hexagonal ordered Ta₀.₅Nb₀.₅C (P6̄m2, #187); PBE; cell volume per atom: 13 Å³ per atom
monoclinic ordered Sn₀.₅Ge₀.₅Se₂ (P2/m, #10), +3% biaxial strain in the (100) plane; PBE+D3(BJ); cell volume per atom: 24 Å³ per atom
trigonal Al₃N₂P (P3m1, #156); PET-OMat-S (machine-learned potential); cell volume per atom: 13 Å³ per atom
cubic CsMnF3 (Pm-3m); PBEsol (remark: not the ground state; doubtful); cell volume per atom: 16 Å³ per atom
GeSi3C6 (R3m); LDA; cell volume per atom: 10 Å³ per atom
monoclinic cobalt aluminide (CoAl) (C2/m, #12), no spin; PBE; cell volume per atom: 12 Å³ per atom
trigonal ordered Ga₀.₈₇₅Al₀.₁₂₅P (P3m1, #156), -2% biaxial strain in the (0001) plane; GFN1-xTB (tight binding); cell volume per atom: 22 Å³ per atom
MgZnO2 (R3m), at 8 GPa; LDA; cell volume per atom: 11 Å³ per atom
ReSSe (R3m); PBE+D3(BJ); cell volume per atom: 18 Å³ per atom
monoclinic In₂ScAlN₄ (Cm, #8), -1% uniaxial strain along [100]; r²SCAN+rVV10; cell volume per atom: 14 Å³ per atom
monoclinic ordered Si₀.₃₇₅Ge₀.₆₂₅ (Cm, #8), +1% biaxial strain in the (001) plane; PBEsol; cell volume per atom: 22 Å³ per atom
rhombohedral MgAl (R3̄m, #166); PBEsol; cell volume per atom: 19 Å³ per atom
tetragonal MoRuCuAl₆ (I4mm, #107); r2SCAN; cell volume per atom: 17 Å³ per atom
WMo7 (P2/m); LDA; cell volume per atom: 15 Å³ per atom
orthorhombic Fe₇Pt₈Ni (Cmmm, #65); EAM (force field); cell volume per atom: 13 Å³ per atom
orthorhombic AgCuO (Cmcm, #63), +1.5% biaxial strain in the (100) plane; PET-OMat-S (machine-learned potential); cell volume per atom: 14 Å³ per atom